Crystal	Symmetry	Case	Functional	Remark	Result	expt.
stannite SnZnCu2S4	-	-	r²SCAN + SOC	The undoped crystal's own electrons and holes change the coefficient by 10 μV/K or more up to 10¹⁹ per cm³ at 600 K and up to 10²⁰ at 900 K, and the second set's often at heavier doping and lower temperature too. Those values, of which some even have their sign reversed, hang on the gap, and on giving electrons and holes the same relaxation time. r2SCAN usually makes a gap too narrow. HSE06 gives these bands a gap of 1.16 eV	relaxation-time-normalized electrical conductivity of the undoped crystal parallel to the a axis at 300 K 0.0030 ×10¹⁸ per Ω m s; relaxation-time-normalized electrical conductivity of the undoped crystal parallel to the a axis at 600 K 0.19 ×10¹⁸ per Ω m s; relaxation-time-normalized electrical conductivity of the undoped crystal parallel to the a axis at 900 K 0.95 ×10¹⁸ per Ω m s; intrinsic c-axis conductivity normalised by the relaxation time τ at 300 K 0.0026 ×10¹⁸ per Ω m s; intrinsic c-axis conductivity normalised by the relaxation time τ at 600 K 0.17 ×10¹⁸ per Ω m s; intrinsic c-axis conductivity normalised by the relaxation time τ at 900 K 0.84 ×10¹⁸ per Ω m s	-
Co2P2O7	#2	-	r²SCAN+U	has imaginary modes	softest phonon mode frequency (negative if unstable) -18 cm⁻¹; phonon cut-off frequency ν_max 1224 cm⁻¹; frequency of the uppermost LO branch as q → 0 1224 cm⁻¹	-
In2Se3	Cc	holes	HSE06 + SOC	-	300 K Seebeck coefficient when doped to 1e+18 carriers per cubic centimeter 475 μV K⁻¹; 300 K Seebeck coefficient when doped to 1e+19 carriers per cubic centimeter 284 μV K⁻¹; 300 K Seebeck coefficient when doped to 1e+20 carriers per cubic centimeter 130 μV K⁻¹; 300 K Seebeck coefficient when doped to 1e+21 carriers per cubic centimeter 51 μV K⁻¹	-
Gd2Ti4O11	C2/c	-	r²SCAN	-	formation energy from the elements -3.51 eV/atom	-
GaS	#160	-	HSE	-	high-frequency dielectric constant 5.72; refr. index 2.39; birefringence 0.320; normal-incidence reflectance below the band gap 0.168; electronic part of the polarisability (α_el) 6.29 Å³ per formula unit	GaS (P63/mmc): refractive index 2.715 (at 633 nm); GaS (hexagonal, P63/mmc): electronic permittivity 6.7 (in the basal plane)
Al3Sr3N5	#2	calculated at 300 K	r²SCAN	-	ω at 50% κ_ph accumulation 55 cm⁻¹; ω at 90% κ_ph accumulation 274 cm⁻¹	-
CrP2S6	R3	at 600 K	r²SCAN+rVV10	-	median group speed of heat-carrying modes in the direction of best heat conduction 2.5 km s⁻¹; median relaxation time of heat-carrying phonons along the highest-κ direction 6.9 ps	-
SnGaBa2P	#11	-	r²SCAN+rVV10	-	NN Ga–P separation 2.28 angstrom; NN Ga–Sn separation 2.70 angstrom; NN Ba–P separation 3.08 angstrom	-
GaFeMgO4	#74	calculated at 300 K	r²SCAN+U	-	third-order force as a percentage of the second-order force for classical thermal displacements 15; percent 4-phonon contribution to τ⁻¹ of heat-carrying phonons 3; 100 × κ_C/(κ_P + κ_C) 2	-
Nb2CaO4	#57	-	r²SCAN	-	rms vibrational amplitude of calcium along a single axis at T = 298 K 0.073 angstrom; rms vibrational amplitude of niobium along a single axis at T = 298 K 0.047 angstrom; rms vibrational amplitude of oxygen along a single axis at T = 298 K 0.065 angstrom	-
Bi2OSe2	#36	free holes	r²SCAN + SOC	The undoped crystal's own electrons and holes change the coefficient by 10 μV/K or more up to 10¹⁸ per cm³ at 600 K and up to 10¹⁹ at 900 K, and the second set's often at heavier doping and lower temperature too. Those values, of which some even have their sign reversed, hang on the gap, and on giving electrons and holes the same relaxation time. r2SCAN usually makes a gap too narrow. HSE06 gives these bands a gap of 0.79 eV	maximum S²σ/τ at 300 K 6.1 ×10¹⁰ W/(m K² s); maximum S²σ/τ at 600 K 19 ×10¹⁰ W/(m K² s); maximum S²σ/τ at 900 K 31 ×10¹⁰ W/(m K² s)	-
LiCsSeO4	#159	-	r²SCAN	-	first moment of the normalized cesium partial phonon density of states 64 cm⁻¹; first moment of the normalized lithium partial phonon density of states 385 cm⁻¹; first moment of the normalized selenium partial phonon density of states 333 cm⁻¹; first moment of the normalized oxygen partial phonon density of states 422 cm⁻¹	-
Rb2PtS2	Immm	-	r²SCAN+rVV10	-	phonon contribution to the Helmholtz free energy (T = 50 K) 28 meV/atom; phonon contribution to the Helmholtz free energy (T = 100 K) 22 meV/atom; phonon contribution to the Helmholtz free energy (T = 200 K) -1 meV/atom; phonon contribution to the Helmholtz free energy (T = 298 K) -36 meV/atom; phonon contribution to the Helmholtz free energy (T = 600 K) -184 meV/atom; phonon contribution to the Helmholtz free energy (T = 1000 K) -441 meV/atom	-
Mg3Se2S	#9	free holes	r²SCAN + SOC	-	maximum S²σ/τ at 300 K 13 ×10¹⁰ W/(m K² s); maximum S²σ/τ at 600 K 25 ×10¹⁰ W/(m K² s); maximum S²σ/τ at 900 K 32 ×10¹⁰ W/(m K² s)	-
Ti3B4	#71	-	r²SCAN	-	thermal pressure slope ∂P_th/∂T along a at 300 K 3.8 MPa/K; thermal pressure slope ∂P_th/∂T along b at 300 K 3.8 MPa/K; c-axis thermal pressure coefficient at 300 K 3.7 MPa/K	-
SnIn2MnO6	#146	calculated at 600 K	r²SCAN+U	-	median mean free path of heat-carrying phonons 36 nm; median group velocity of heat-carrying phonons 3.0 km s⁻¹; median lifetime of heat-carrying phonons 9.3 ps	-
SnZnCu2Te2Se2	#42	calculated at 300 K	r²SCAN+rVV10	-	intragranular κ_lat along the a axis (grain size 100 nm) 3.8 W m⁻¹ K⁻¹; lattice contribution to the thermal conductivity along b within one grain of size 100 nm 3.6 W m⁻¹ K⁻¹; phonon thermal conductivity in the c direction inside one 100 nm grain 2.7 W m⁻¹ K⁻¹	-
thenardite (Na2SO4)	#70	free holes	r²SCAN + SOC	The holes are so heavy that they may hop rather than move in bands, which the calculation assumes	600 K Seebeck coefficient when doped to 1e+18 carriers per cubic centimeter 820 μV K⁻¹; 600 K Seebeck coefficient when doped to 1e+19 carriers per cubic centimeter 621 μV K⁻¹; 600 K Seebeck coefficient when doped to 1e+20 carriers per cubic centimeter 423 μV K⁻¹; 600 K Seebeck coefficient when doped to 1e+21 carriers per cubic centimeter 222 μV K⁻¹	-
In2Te	#164	-	r²SCAN	-	T_c assuming an effective Coulomb repulsion μ* of 0.10 1.4 K; T_c assuming an effective Coulomb repulsion μ* of 0.16 0.52 K	-
PbRbPS4	#19	free holes	r²SCAN + SOC	-	900 K Seebeck coefficient when doped to 1e+18 carriers per cubic centimeter 816 μV K⁻¹; 900 K Seebeck coefficient when doped to 1e+19 carriers per cubic centimeter 618 μV K⁻¹; 900 K Seebeck coefficient when doped to 1e+20 carriers per cubic centimeter 419 μV K⁻¹; 900 K Seebeck coefficient when doped to 1e+21 carriers per cubic centimeter 221 μV K⁻¹	-
HgTl2GeTe4	#121	-	r²SCAN and r²SCAN+rVV10	-	static dielectric constant 29.9	-
Pd2Ni2TiHf2As4	#6	-	r²SCAN	-	centroid of the phonon DOS 167 cm⁻¹; Debye temperature θ_D from the average phonon frequency 321 K; width of the widest forbidden frequency range between phonon bands 27 cm⁻¹; ZPE 31.1 meV/atom; specific heat c_v at 298 K 0.250 J/(g K)	-
BaOCNI	#62	-	r²SCAN	without LO-TO splitting	highest optical phonon frequency at Γ 2278 cm⁻¹	-
LiNiO2	C2/m	-	r²SCAN+U	-	u_rms(O) along a at 298 K 0.074 angstrom; O rms displacement from equilibrium along b, ⟨u_b²⟩^(1/2), at 298 K 0.066 angstrom; root-mean-square displacement of oxygen along the c axis at 298 K 0.075 angstrom	-